First-principles data

* fluorine-terminated m-ZrO2(-111) with a F surface density of 18.0 nm⁻², reaction Zr(acnac)2* + 2 F* → Zr vacancy + ZrF2(acnac)2(g) (acnac = 4-iminopent-2-en-2-olate) at a top Zr atom (originally bonded to 6 F; already out on the surface, 6.4 Å from its lattice site), rebuilt surface geometry, in-plane cell area 1.33 nm²: RPBE//r2SCAN+rVV10 (remark: not checked against measurements; includes a rearrangement of the surface; the surface has many rebuilt forms, and lower ones may exist; the surface is metastable, as it has a lower form) energy change on desorption of the etch product 0.57 eV
* gas-phase reaction CH3CH2N(CH3)CH3 → HN(CH3)2 + C2H4: r2SCAN-D4//PBE0-D3(BJ) (remark: the same calculation in ωB97M-V missed its lab check on main-group barriers) ΔH‡_298 (single step) 258.7 kJ mol⁻¹
* cubic diamond (C), hydrogen-germanium pair (H_i–Ge_C), total magnetization (μB): 0 for q = +1, 1 for q = 0: r2SCAN meta-GGA (remark: it has rearranged away from the named sites; the pair isn't bound at some charges; from an extrapolated curve; such barriers missed their lab check, and real ones can be far lower) Eb,n (classical, CC diagram, q = +1 before capture) 2.25 eV
* α-quartz SiO2, phosphorus-carbon pair (P_Si–C_O), total magnetization (μB): 2 for q = +1, 1 for q = 0: DD-r2SCAN (remark: such values missed their lab check) vertical emission energy for radiative electron capture at charge state +1 4.09 eV, E_abs for electron photoemission to the conduction band from q = 0 (vertical) 6.88 eV, vertical photoluminescence energy for hole capture at charge 0 3.70 eV, vertical optical transition energy for hole ionization at q = +1 6.49 eV
* N2 adsorbed on Ir(111) precovered with 2.9 PF3 per nm², 1.03 nm² cell: rev-vdW-DF2 shortest N–Ir bond length between adsorbate and surface 1.93 Å, intra-adsorbate N–N bond length 1.12 Å
* amorphous In-Ga-Zn oxide (In:Ga:Zn = 2:1:1), O atom (bonded to 2 In and 1 Zn; 3.94 Å from the defect) at an O vacancy (charge +2; the missing O was bonded to 2 In and 1 Ga; nearest metals In at 2.0 Å, In at 2.3 Å, Ga at 2.5 Å, In at 3.1 Å and In at 3.4 Å): r2SCAN meta-GGA (remark: not checked against measurements; a learned potential made the glass; includes a lasting rearrangement of the glass; without the cell's charged background, about 0.2 eV higher per unit of positive charge; with the core hole its sign may differ) initial-state ΔBE(O 1s) vs. the O mean in the defect-free film -0.22 eV, initial-state contribution to the O 1s binding energy shift, referenced to the same atom with no defect present -0.03 eV
* amorphous InGaZnO4 (cooled at 3 K/ps), Ga atom (bonded to 4 O; 2.26 Å from the defect) at an O vacancy holding two H (charge +2; as one H on metal and a hydroxyl; the missing O was bonded to 2 In and 2 Zn; nearest metals In at 2.1 Å, In at 2.1 Å, Zn at 2.2 Å, Zn at 2.5 Å and Ga at 3.4 Å): r2SCAN meta-GGA (remark: not checked against measurements; a learned potential made the glass; without the cell's charged background, about 0.2 eV higher per unit of positive charge; with the core hole its sign may differ) initial-state ΔBE(Ga 1s) vs. the Ga mean in the defect-free film 0.28 eV, initial-state contribution to the Ga 1s binding energy shift, referenced to the same atom with no defect present 0.50 eV
* Mo(110) surface with a 1/2 ML (2×1) oxygen overlayer in threefold sites, C atom (in C12H10Co2O6; bonded to 3 C and Co) of reacted dicobalt hexacarbonyl tert-butylacetylene (rearranged), surface coverage 0.55 nm⁻²: r2SCAN+rVV10 (remark: other products may be lower) length of the shortest carbon–carbon bond 1.43 Å, longest C–C bond length 1.51 Å, internuclear distance of the carbon-cobalt bond 2.07 Å, z − z(top heavy atom of the adsorbate-free surface) 2.9 Å
* reaction RuCp2* → Ru(cyclo[CCHCHCHCH])(Cp)* + H* on Ru(10-15) precovered with 8.9 NH per nm², in-plane cell area 1.69 nm²: rev-vdW-DF2 (remark: this method missed its lab check on clean surfaces' barriers; the clean surface was searched harder than the layer; it binds differently on the clean surface) ΔETS relative to the clean surface (gas-phase reference for both) 3.16 eV
* Pt(CH3)3Cp adsorbed on Si-terminated PtSi(011) (axes b < a < c) precovered with 3.8 N(CH3)2 per nm², 1.58 nm² cell: rev-vdW-DF2 (remark: this method missed its lab check on clean surfaces) formation energy (against Pt(CH3)3Cp(g)) -0.51 eV
* β-Ga2O3, hydrogen-nitrogen pair (H_i–N_O), 3-coordinate O site, mean O–Ga bond length 1.91 Å, spin-only moments 1 μB (charge +3) and 0 μB (charge +2), charge +2 in a higher-lying local minimum: DD-r2SCAN (remark: the pair isn't bound at some charges; such barriers missed their lab check, and real ones can be far lower) Eb,n (classical, CC diagram, q = +3 before capture) 0.40 eV, non-radiative electron-capture barrier by Marcus theory, starting from charge state +3 0.18 eV
* amorphous In-Ga-Zn oxide (In:Ga:Zn = 3:2:1), O atom (bonded to 1 In and 2 Ga; 2.58 Å from the defect) at an O vacancy (charge +2; the missing O was bonded to 3 In and 1 Ga; nearest metals In at 2.3 Å, In at 2.4 Å, Ga at 2.4 Å, In at 2.5 Å and Ga at 3.7 Å): HSE06 on r2SCAN geometries (remark: such values missed their lab check; a learned potential made the glass) ¹⁷O NMR quadrupolar coupling parameter C_Q 4.86 MHz
* cubic ZnSe, tin incorporated on the zinc sublattice (Sn_Zn), total magnetization (μB): 1 for q = +1, 0 for q = 0: r2SCAN meta-GGA ΔQ (+1/0) 2.95 amu^½ Å, ΔR_max between charge states +1 and 0 0.15 Å
* reaction 21/2 [AlH(CH3)2]2(g) + 9/4 [CuCl]4(g) → Cu9Al4(s) + 8 Al(CH3)3(g) + 9 Al(CH3)2Cl(g) + 21/2 H2(g): ωB97M-V with measured sublimation enthalpies and rev-vdW-DF2's formation energy of the solid (remark: this method missed its lab check) ΔrH(298 K) -7.00 eV
* distorted, bare (100) slab of cubic TaN, C atom (in C3H9Si; bonded to 3 H and Si; one of 3 alike) of reacted SiMe3(OMe) (split into C3H9Si (on N) and CH3O (on Ta)), surface coverage 0.65 nm⁻²: PBEsol ΔSCF on r2SCAN+rVV10 geometries (remark: not checked against measurements; the thin slab distorts; the surface is metastable, as it has a lower form; the slab is probably too thin, so it may be 0.4 eV off; other products may be lower) core-level C 1s binding-energy shift (relative to C bonded to 3 H and Si in gaseous SiMe3(OMe), after adding the adsorbate-free surface's work function) -1.42 eV
* amorphous HfO2 with 6.7 OH per nm², then with OH replaced by F at 6.7 per nm², recoil ejection of HfF4 from the surface, collective outward surface-normal recoil of 11.78 eV on HfF4 with its co-shared ligands, 2 Hf-O and 3 F-Hf substrate bonds, Hf 1.90 Å below the highest atom, 1.19 nm² cell, 0 K, one trajectory: r2SCAN molecular dynamics (remark: may be off, as the trajectory didn't conserve energy well; a learned potential made the glass) maximum atomic displacement in the slab as the HfF4 clears the surface 0.94 Å
* T-phase (P42/nmc) ZrO2 (110) film with 6 layers of metal ions and vacuum on both sides, hkl in the 3.6 × 3.6 × 5.2 Å cell setting, 1 HCl/26 Å² adsorbed on each face: PBEsol on r2SCAN+rVV10 geometries (remark: not checked against measurements; it may have no barrier to the lower form; only metastable) specific surface energy (mean of both faces, relative to the crystal and free HCl at 0 K) 0.8 J/m², excess energy over the bulk monoclinic (P21/c) polymorph and free HCl molecules at 0 K 292.0 meV per cation
* interstitial W impurity in a-Si:H with hydrogen concentration of 10 at.%, mean over the most stable site of each cell: DD-PBE0 on r2SCAN geometries (remark: not checked against measurements; a learned potential made the glass; charge or spin leaves the guest in some cells; an electronic state is unsure) (2+/1+) charge transition level above the VBM 0.16 eV
* HfAl3 (space group I4/mmm, No. 139), free-standing (112) slab, 1.88 nm thick,, D0_22 structure, 8 atomic layers thick: RPBE on rescaled r2SCAN geometries N(EF) 0.384 states/(eV atom)
* adsorbate-free Rh(111), band of the rock of CH3 bonded to C (mixed with the twist of CH2 bonded to C and two Rh; the 3rd highest in wavenumber of 3 such; one mode per cell) at the reacting site before the step Et* + H* → C2H6 (earlier: C2H6 dissociates at a bond to H), in-plane cell area of 1.0 nm²: rev-vdW-DF2 (remark: not checked against measurements) IIR per cell (E ⊥ surface) 0.0 km/mol
* alpha-quartz GeO2 (space group P3121, No. 152), hydrogen-vacancy pair (H_i–V_Ge), charge 0, spin 1/2, about C1 symmetry, nucleus: O with 1 Ge at 1.78 Å, with the most spin: PBEsol on HSE06 geometries ¹⁷O Fermi contact term -17.3 MHz, A_dip(¹⁷O) (A∥ = A_iso + 2A_dip) -114 MHz, quadrupolar coupling constant χ of oxygen-17 -11.4 MHz, N↑ − N↓ in the atom's Voronoi cell 0.801 electrons
* Si vacancy near the interface of HfO2/SiO2 on Si (110), in Si, 4.4 Å from interface 1 (upper Si(110) face in contact with SiO2), site coordinated by 4 Si: r2SCAN meta-GGA (remark: one site in one model; a nearby site is lower; a lower state of another sort isn't counted; the same calculation in HSE06 missed its lab check) effective electron correlation energy, U_eff, of the defect in charge state +1 0.23 eV, effective electron correlation energy, U_eff, of the defect in charge state 0 0.50 eV, effective electron correlation energy, U_eff, of the defect in charge state -1 0.31 eV
* 2H-WS2 (P63/mmc) with a substitutional Mn_W density of 7.7×10²⁰ cm⁻³ (4.17% of the W sublattice), layered bulk, q = 0 dopants in a periodic supercell, cell fixed at the host r2SCAN+rVV10 lattice, dopant site mm2, spin-orbit coupling not included: LAK on r2SCAN+rVV10 geometries (remark: not checked against measurements; another form is close in energy, and other methods may prefer it; the valence band edge is ill-defined) calculated mean height above the valence band edge of the majority-spin impurity band in the forbidden gap 0.69 eV, calculated lower edge of the spin-up (majority) impurity band in the bandgap relative to EV 0.52 eV, calculated in-gap impurity band (IB) upper edge for majority spin (VBM = 0) 0.91 eV, occupancy of the majority-spin in-gap impurity band 0.0 %, weight of the majority-spin in-gap impurity states on the Mn site 34 %, degree of localisation of the majority-spin in-gap impurity band on the atoms neighbouring Mn 26 %
* adsorbate-free Cu(111), C atom (bonded to 2 H, N and C; one of 4 alike) of intact adsorbed Hf(NEtMe)4, surface coverage 0.67 nm⁻²: PBEsol ΔSCF on r2SCAN+rVV10 geometries (remark: not checked against measurements) core-level C 1s binding-energy shift (relative to C bonded to 2 H, N and C in gaseous Hf(NEtMe)4, after adding the adsorbate-free surface's work function) -0.39 eV
* Aurivillius-phase Ta2Bi2SrO9 (space group Cmc21, No. 36), manganese interstitial (Mn_i), atoms exchanged with reservoirs of the pure elements: HSE06 hybrid DFT (remark: a lower state may be missing; a hybrid suits this metal reservoir poorly; not checked against measurements) defect formation energy with EF halfway between the VBM and CBM -2.48 eV, most stable charge state with the Fermi level at midgap 3 e, formation energy in the +5 charge state with the Fermi level at the valence band maximum -9.99 eV, formation energy in the +4 charge state with the Fermi level at the valence band maximum -9.50 eV, formation energy in the +3 charge state with the Fermi level at the valence band maximum -8.12 eV, formation energy in the +2 charge state with the Fermi level at the valence band maximum -5.24 eV
* non-crystalline In–Ga–Zn oxide with [In]:[Ga]:[Zn] = 1:1:4, Ga atom (with a share of the trapped electrons; neighbours O at 1.89, 1.91 and 1.94 Å; nearest metal Zn at 2.56 Å; 1.51 Å from the defect) at an O vacancy with one H 2.1 Å away (charge -1; as H on metal; the missing O was bonded to 1 Ga and 2 Zn; the metals nearest to the vacant site are Ga at 1.5 Å, Zn at 1.6 Å, Zn at 1.9 Å, Ga at 3.3 Å and Zn at 3.4 Å): r2SCAN meta-GGA (remark: not checked against measurements; a learned potential made the glass; it may ionize in a larger cell; metals trap two of the electrons, and in HSE06 such forms are almost never as stable as charge +1; without the cell's charged background, about 0.2 eV higher per unit of positive charge; with the core hole its sign may differ) initial-state ΔBE(Ga 1s) vs. the Ga mean in the defect-free film 0.26 eV, initial-state contribution to the Ga 1s binding energy shift, referenced to the same atom with no defect present 0.19 eV
* w-AlN, phosphorus incorporated on the nitrogen sublattice (P_N), charge +4, atom: N with 1 P at 1.76 Å and 3 Al at 1.87 to 1.98 Å, 1.8 Å from the defect: r2SCAN ΔSCF (remark: such values missed their lab check; metastable, as the same atoms form a lower defect) final-state contribution to the N 1s core-level shift relative to the perfect crystal -0.27 eV
* amorphous organosilicate dielectric (SiCOH) with a CH2 bridge fraction of 0.25 (model composition Si32C16O48H32), reaction Si-O + H2S → Si-SH + H-O of one molecule with one Si-O bond, one site picked for a low-lying product, d(Si–O) = 1.62 Å, ∠Si–O–Si = 131°, attacked Si bound to 4 O, leaving O to 2 Si: r2SCAN+rVV10 (remark: this method missed its lab check on reaction energies; the glass is a bond-switching model) energy of reaction from the separated gas molecule and glass, negative when energetically favored 0.33 eV
* hafnon (HfSiO4), silicon-silicon pair (Si_Hf–Si_Hf), charge -1, spin 1/2, about C1 symmetry, nucleus: Hf with 8 O at 2.06 to 2.31 Å, 3.19 Å from the atom with the most spin: PBEsol on HSE06 geometries (remark: this charge is never the stable one; the isotropic part lacks core polarization) ¹⁷⁷Hf isotropic hyperfine parameter a_iso 1.90 MHz, ¹⁷⁷Hf anisotropic hyperfine parameter b (A∥ = a + 2b) 0.18 MHz
* the aqueous cleavage of the Sn-O bond of Sn(OH)-OSnOH (a cluster model of SnO) by HF, 3 further explicit waters, etchant at 1 mol/L, a path on which the metal first binds the new group: ωB97M-V/SMD//B3LYP-D4 (remark: this method missed its lab check; rough, as its top isn't a saddle; the metal has fewer neighbors than in many solids, so may react far more easily than its film; the metal may hold too few waters; ωB97M-V's barriers on metals are below measured ones; forms with a further bridge, which can be much lower, were left out) gas-phase electronic contribution to the activation free energy at 25 °C 59.9 kJ mol⁻¹, continuum solvation component of the Gibbs free energy barrier at 25 °C -22.4 kJ mol⁻¹, zero-point component ΔE_ZPE of the Gibbs activation energy at 25 °C -6.7 kJ mol⁻¹, thermal enthalpy correction to ΔG‡ (excluding ZPE) at 25 °C -0.5 kJ mol⁻¹, entropic barrier −TΔS‡ at 25 °C 2.1 kJ mol⁻¹
* reaction Ti(N(CH3)2)2Cl2* → Ti(CH3NCH2)(N(CH3)2)Cl2* + H* on Si-terminated C54-TiSi2(111) precovered with 8.8 Cl per nm², in-plane cell area 1.36 nm²: harmonic transition-state theory on rev-vdW-DF2 (remark: this method missed its lab check on clean surfaces' barriers; the surface itself rearranges; the layer rearranges into a lower form than its reference; the barrier may be too high, as the path starts above the reactants' lowest state; counts from the reactant's rearranged layer; the top may be too high, as its layer is in a higher form than the reactant's; the search may have missed a lower arrangement of the layer; may include a further rebuilding of the surface; may be too fast, as any rise to the separated fragments isn't counted) log10 of the forward rate constant in s⁻¹ at 200 °C -1.9, log10 of the forward rate constant in s⁻¹ at 300 °C 0.5, log10 of the forward rate constant in s⁻¹ at 400 °C 2.3
* alpha-Al2O3 (space group R-3c), C on O's site next to Cl on O's site, charge 0, spin 1/2, about C1 symmetry, nucleus: Al with 5 O at 1.78 to 2.03 Å and 1 Cl at 2.28 Å, 4.86 Å from the atom with the most spin: HSE06 hybrid DFT (remark: the isotropic part lacks core polarization) ²⁷Al Fermi contact coupling A_iso 20.3 MHz, ²⁷Al dipolar hyperfine coupling b (A∥ = a_iso + 2b) 2.12 MHz